Simulation summary

At the LDA (VWN) level, Ca2Pd2Bi (P4/mbm) shows a calculated band gap of 0.00 eV.
At the PBEsol level, a (110)-oriented surface of cubic CsInBr3 (Fm-3m, No. 225) (t_film = 12.1 Å) shows an E_vac − E_CBM of 4.71 eV.
At the r2SCAN+rVV10 level, the (100) surface of La2Ni4P3 (I-4m2) (5.9 Å film) shows an average DOS within approximately ±0.2 eV of the Fermi level of 0.671 states/eV per atom.
According to MS1, a (110)-oriented surface of orthorhombic HgZnS2 (Pmn21, No. 31) (t_film = 10.6 Å) has an IP of 6.00 eV.
According to PBEsol, rhombohedral AgPd5Al9 (R3, No. 146) has an atomic volume of 16.0 Å^3/atom.
At the SOGGA level, a (110)-oriented surface of tetragonal MgMo4Ir5 (P4/mmm, No. 123) (t_film = 7.8 Å) (remark: doubtful: it includes the strain energy of another functional's geometry) shows a surface energy γ of 3.38 J m⁻².
At the HSE06 level, Sn substituting for Cd in CdIn2O4 (I41/amd) (1 in 4) (remark: doubtful: it includes the strain energy of another functional's geometry) shows a ΔE_sub of 0.77 eV.
At the HSE06 level, La incorporated on the Ca sublattice (La_Ca) (next to 1 Ca, 12 Pt and 3 Sr) in monoclinic SrCa3Pt8 (Cm, No. 8) (substitution level 1/9) shows a ΔE_sub of -0.69 eV.
According to HSE12s, Ba3Mg4Zn4 (I-42m) has an average DOS within approximately ±0.4 eV of the Fermi level of 0.750 states/eV per atom.
According to PET-OMAD-S (machine-learned potential), hexagonal Ba3As2Bi (P-62m, No. 189) has an atomic volume of 38.0 Å^3/atom.
According to r2SCAN+D3(BJ)-ATM, a (100)-oriented surface of tetragonal Mg2CdZnO4 (I-42m, No. 121) (t_film = 9.4 Å) has a calculated band gap of 0.28 eV.
According to HSE06, Pt incorporated on the Cu sublattice (Pt_Cu) in delafossite LaCuO2 (substitution level 1/8) (remark: doubtful: it includes the strain energy of another functional's geometry) has a ΔE_sub of 1.67 eV.
At the HSE06@PBE level, tetragonal MgZn2S3 (I-4m2, No. 119) shows a calculated largest gap near EF of 3.599 eV and a calculated electronic gap between occupied and empty levels of 3.599 eV.
According to HSE06, a neutral Mo vacancy (V_Mo) (site 2 of 3) in a sheet of NbMo3S8 (36-atom supercell, referenced to the pure elements) (remark: doubtful: it includes the strain energy of another functional's geometry) has a formation enthalpy of 8.05 eV.
At the HSE06 level, the (110) surface of CdGeN2 (I-42d) (8.6 Å film) shows a mean nearest-neighbour distance of 1.909 Å, a film thickness t from the outermost nuclear positions of 7.589 Å and a min. internuclear distance of 1.745 Å.
According to PET-OMAD-S (machine-learned potential), monoclinic Ti3Rh4In (C2/m, No. 12) has an atomic volume of 15.0 Å^3/atom.
According to HSE06, Au incorporated on the Pt sublattice (Au_Pt) (site 1 of 3) in orthorhombic Sr2HfPt4Ge3 (C222, No. 21) (substitution level 1/12) has a ΔE_sub of 0.98 eV.
According to HISS, tetragonal Ru2CoAl3 (P4/mmm, No. 123) has an average DOS within approximately ±0.2 eV of the Fermi level of 0.334 states/eV per atom.
According to SCAN+rVV10, Pt2Se3S (P-3m1) has an atomic volume of 20.8 Å^3/atom.
At the revTPSS level, Mg2TeS5 (C2/c) (remark: doubtful: it includes the strain energy of another functional's geometry) shows a formation energy of -0.61 eV atom⁻¹.
At the HSE06 level, monoclinic Ga6AlP2As5 (Cm, No. 8) shows a calculated largest gap near EF of 1.883 eV and a calculated electronic gap between occupied and empty levels of 1.883 eV.
According to PBEsol, a (11-20)-oriented surface of rhombohedral Sc2AsTe (R-3m, No. 166) (t_film = 13.8 Å) has a WF of 3.62 eV.
According to r2SCAN+D3(BJ), monoclinic ZrSn3Te7S (Pm, No. 6) has a calculated band gap of 0.00 eV.
At the r2SCAN level, LaO (I-43m) shows a formation energy of -3.00 eV atom⁻¹.